First-principles data

1. ordered SnS1.5Te0.5 [P3m1], +1.5% uniaxial strain along [1-100]: rev-vdW-DF2 lattice parameter a 3.805 Å, c 12.25 Å, ρ_calc 5.044 g/cc, avg. NN distance r_NN 2.671 Å, shortest bond length from Te to its first coordination sphere 2.946 Å, largest Te–ligand distance in the first coordination shell 2.952 Å
2. Mo3Se5Te [Cm]: rev-vdW-DF2 lattice parameter a 13.39 Å, unit-cell parameter b 3.346 Å, c 10.19 Å, ρ_calc 6.989 g/cc, avg. NN distance r_NN 2.559 Å, conventional unit-cell parameter β 122.5 °
3. UNCl [P4/nmm], +3% uniaxial strain along [001]: GGA-PBEsol lattice parameter a 3.792 Å, c 7.179 Å, ρ_calc 9.248 g/cc, avg. NN distance r_NN 2.502 Å, shortest bond length from Cl to its first coordination sphere 3.059 Å, largest Cl–ligand distance in the first coordination shell 3.383 Å [measured: unstrained UNCl (PbFCl type, P4/nmm): a = 3.979, c = 6.811 Å]
4. In5Ga3As5Sb3 [R3m]: r²SCAN lattice parameter a 4.327 Å, c 85.34 Å, ρ_calc 5.485 g/cc, avg. NN distance r_NN 2.611 Å, shortest bond length from As to its first coordination sphere 2.461 Å, largest As–ligand distance in the first coordination shell 2.659 Å
5. InB3P3As [Cm], +1% biaxial strain in the (001) plane: r²SCAN lattice parameter a 13.12 Å, unit-cell parameter b 3.476 Å, c 6.116 Å, ρ_calc 4.191 g/cc, avg. NN distance r_NN 2.082 Å, shortest bond length from In to its first coordination sphere 2.378 Å
6. Sc2In2Al3N7 [Cm], -2.4% uniaxial strain along [010]: r²SCAN lattice parameter a 9.849 Å, unit-cell parameter b 4.332 Å, c 6.957 Å, ρ_calc 5.643 g/cc, avg. NN distance r_NN 2.073 Å, shortest bond length from Sc to its first coordination sphere 2.161 Å
7. 9R perovskite barium metasilicate, -0.75% biaxial strain in the (0001) plane: HSE06 lattice parameter a 5.493 Å, c 19.96 Å, ρ_calc 6.114 g/cc, avg. NN distance r_NN 1.996 Å, shortest bond length from O to its first coordination sphere 1.784 Å, largest O–ligand distance in the first coordination shell 1.845 Å [measured: unstrained BaSiO3 (orthorhombic, P212121): density = 4.399 g/cm³ (298 K)]
8. C2H12F6N2Si [C2/c]: r2SCAN+D3(BJ) lattice parameter a 9.534 Å, unit-cell parameter b 9.532 Å, ρ_calc 1.665 g/cc, avg. NN distance r_NN 1.249 Å, conventional unit-cell parameter β 99.06 °, shortest bond length from Si to its first coordination sphere 1.679 Å